Computed values

| Compound | Symmetry | System | Theory | Remark | Result |
|---|---|---|---|---|---|
| dimerized Si(100)-(2×1) with one terminal Si-H bond per dimer atom | - | etch step (*Si)2(*SiH)SiH + CF3(g) → (*Si)2(*SiH)Si• + CHF3(g) (CF3• taking H), 1.18 nm² supercell | transition-state theory on r2SCAN+rVV10 | this method missed its lab check on barriers; semilocal DFT tends to lower or remove radicals' barriers | log base 10 of the number of barrier crossings per second per open site from the gas at 25 °C and 1 Torr 4.5; log base 10 of the number of barrier crossings per second per open site from the gas at 250 °C and 1 Torr 3.8; log base 10 of the number of barrier crossings per second per open site from the gas at 600 °C and 1 Torr 3.6 |
| one adsorbed Ti atom on a (111)-oriented Cu substrate compressed by 1.5% along both in-plane directions | - | - | transition-state theory on r2SCAN+rVV10 | not checked against measurements; only a scale, as the barrier is under 3 kT | k_hop per path along the easiest direction (T = 25 °C) 1.9e+12 s⁻¹; k_hop per path along the easiest direction (T = 100 °C) 1.9e+12 s⁻¹; k_hop per path along the easiest direction (T = 250 °C) 1.9e+12 s⁻¹; k_hop per path along the easiest direction (T = 400 °C) 1.9e+12 s⁻¹ |
| O vacancy near the SiO2/Al0.25Ga0.75N interface, polar faces of Al0.25Ga0.75N | - | 1.4 Å inside a-SiO2, from interface 1, the metal face (0001) of Al0.25Ga0.75N against SiO2, site with 1 Ga + 2 Si neighbours | DFT-r2SCAN | one site in one model; one charge is only metastable; includes a wider rearrangement of the stack; not converged with the cell's size; the same calculation in HSE06 missed its lab check | thermodynamic charge-state transition energy (0/-1) from the valence band top of Al0.25Ga0.75N 3.06 eV |
| Mg diffusion along the coincidence interface of Cu(111) with Al-terminated α-Al2O3(0001) | - | matched at 13:4 surface cells, rotated by 13.9°, Al2O3 strained by -4.2% and -4.2% | DFT-r2SCAN | this method missed its lab check; an idealized interface; metastable, as the host can rebuild around the defect; the cell's two interfaces act on each other across the thin layer | segregation energy relative to the most stable site in bulk Cu (negative = favourable) -2.25 eV |
| reaction Al(C2H5)2(Cp)* → Al(C2H5)2* + (Cp)* on Al-terminated Ni2Al3(10-11) | - | - | harmonic transition-state theory on r2SCAN+rVV10//rev-vdW-DF2 | the same calculation in rev-vdW-DF2 missed its lab check on barriers; the barrier may be too low, as DFT didn't follow the whole path | log10 of the reverse reaction rate per site in s⁻¹ at unit coverages and 300 °C 5.9; log10 of the fraction of gas-phase collisions with the surface that lead to reaction at 300 °C 0.0 |
| ruthenium metal | Fm-3m, no. 225 | under [211] uniaxial tensile stress | RPBE | - | true tensile stress at 1% strain 4.43 GPa; true tensile stress at 2.5% strain 10.5 GPa; true tensile stress at 5% strain 19.5 GPa |
| SWSe/SeWS bilayer of Janus WSSe in the AbA BcB configuration | - | compressive normal stress of 4 GPa across the layers, letters run bottom to top, capital letters denote anions | rev-vdW-DF2 with spin-orbit coupling | not checked against measurements | Γ-point valence band edge referenced to the upper vacuum level -5.716 eV; contribution of layer 1 from the bottom to the valence band maximum 44 %; contribution of layer 2 from the bottom to the valence band maximum 56 %; E_CBM(0.55 Γ→K) − E_vac (top side) -4.586 eV; contribution of layer 1 from the bottom to the conduction band minimum 64 %; contribution of layer 2 from the bottom to the conduction band minimum 36 % |
| bare Ge(100), with buckled dimers (p(2×2)) | - | reaction SiH2Cl2 → SiH2Cl* + Cl* (dissociative adsorption), 1.28 nm² cell | RPBE//r2SCAN+rVV10 | r2SCAN+rVV10 missed its lab check on barriers; a barrierless path may exist | barrier height referenced to the adsorbed state 0.39 eV; relative energy of the transition state (zero = separated reactants) 0.57 eV; activation energy of the reverse reaction 1.13 eV; overall reaction barrier, maximum energy rise from any state to a subsequent state 0.57 eV |
| amorphous InGaZnO_x (In/Ga/Zn molar ratio 1/3/6) | - | Ga atom (bonded to 4 O; 3.63 Å from the defect) at an O vacancy (charge +2; the missing O was bonded to 2 Ga and 2 Zn; nearest metals Zn at 2.1 Å, Ga at 2.5 Å, Zn at 2.5 Å, Ga at 3.3 Å and Ga at 3.3 Å) | DFT-r2SCAN | not checked against measurements; a learned potential made the glass; includes a lasting rearrangement of the glass; without the cell's charged background, about 0.2 eV higher per unit of positive charge; with the core hole its sign may differ | initial-state Ga 1s core-level binding energy shift relative to the Ga average in the defect-free film 0.03 eV; initial-state Ga 1s core-level binding energy shift relative to the same atom in the defect-free structure 0.01 eV |
| the reaction SiHCl3* → SiHCl2* + Cl* on Si-terminated TaSi2(10-12) precovered with 7.9 Cl per nm² | - | 1.53 nm² cell | rev-vdW-DF2 | this method missed its lab check on clean surfaces' barriers; the surface itself rearranges; the layer rearranges into a lower form than its reference; the layer has a lower arrangement that the search missed; counts from the reactant's rearranged layer; the top may be too high, as its layer is in a higher form than the reactant's; may include a further rebuilding of the surface | barrier height from the adsorbed reactant to the transition state 1.82 eV |
| OH-terminated α-cristobalite SiO2(101) bearing 4.9 single Si–OH groups per square nanometer | - | N atom (in C7H12HfN; bonded to 2 C and Hf; accepting an H bond from O) of the adsorbed product of the step O-Hf(C5H5)(NMe2)2* + H2 → O-HfH(C5H5)(NMe2)* + HNMe2 (earlier: HfCp(NMe2)3 binds at O-H and loses NMe2 as HNMe2), areal coverage of 0.61 per square nanometer | PBEsol ΔSCF on r2SCAN+rVV10 geometries | not checked against measurements; the product may have lower forms | nitrogen 1s core-electron binding-energy shift relative to N bonded to 2 C and Hf in gaseous HfCp(NMe2)3, averaged over 3 such atoms 0.84 eV |
| C replacing Al near the interface of an amorphous Al2O3 layer on amorphous InGaZnO4 | - | d = 0.1 Å from interface 2 into a-Al2O3, local coordination 4 × O | HISS | one site in one model; shallow levels aren't counted; includes a wider rearrangement of the stack | stable charge state q for any EF in the a-InGaZnO4 gap 1 e |
| bare Mo(110) | - | surface Mo atom (bonded to H and 10 Mo, and to C of the adsorbate; level with the adsorbate-free surface's top heavy atom) beside reacted Hf(MeCp)2Me(OMe) (rearranged), coverage 0.65 per nm² | PBEsol ΔSCF on r2SCAN+rVV10 geometries | its lab check passed, but had no case like this; other products may be lower | Mo 3d5/2 binding energy (referenced to the Fermi level, calibrated to one measured line) 227.72 eV; ΔEB(Mo 3d5/2) relative to the substrate line -0.17 eV |
| non-crystalline SnO2 | - | one Ar atom | transition-state theory on rev-vdW-DF2 on r2SCAN+rVV10 geometries | not checked against measurements; a learned potential made the glass; uncertain by an order of magnitude or more; a real film may be far more permeable; in some cells a lower path may be missing, or what the saddle joins is unconfirmed, or the top is approximate, as no saddle converged | log₁₀[P/(mol m⁻¹ s⁻¹ Pa⁻¹)] for the dilute gas at 25 °C, 5-cell median -94.1; log₁₀[P/(mol m⁻¹ s⁻¹ Pa⁻¹)] for the dilute gas at 200 °C, 5-cell median -64.6; log₁₀[P/(mol m⁻¹ s⁻¹ Pa⁻¹)] for the dilute gas at 400 °C, 5-cell median -49.6 |
| the gas-phase addition W((CH3)3CN)2(N(CH3)2)2 + SiH2Cl2 → W(SiH2ClNC(CH3)3)((CH3)3CN)(N(CH3)2)2Cl | - | - | ωB97X-D3(BJ) | - | silicon–chlorine distance across the broken bond in the product 3.75 Å; MBO of the broken Si–Cl bond in the product 0.00; W-Cl distance in the product (new bond) 2.45 Å; Mayer bond order (MBO) of the newly formed W–Cl bond in the product 0.86; Si-N distance in the product (new bond) 1.71 Å; Mayer bond order (MBO) of the newly formed Si–N bond in the product 1.10 |
| tetragonal MoSi2(110)/graphene-bilayer coincidence interface with P replacing Si | - | solute coverage of one atom per 0.71 nm², surface unit cells matched 4:13, relative rotation 13.9°, 2.1% and 1.8% strain on graphene | RPBE+D4 | not checked against measurements; an idealized interface, with no sites tried inside the graphene | solute binding energy at the most stable site relative to a substitutional site in bulk MoSi2, negative if bound -0.31 eV |